First-principles data

| compound | case | functional | remark | energy change on moving the solute from a substitutional site in bulk W to its most stable site on either fracture surface [eV] |
|---|---|---|---|---|
| Re impurity at the Σ9 (114)[1-10] symmetric tilt grain boundary in body-centered cubic W | one solute atom per 0.85 nm² | DFT (r2SCAN) | not checked against measurements | -0.42 |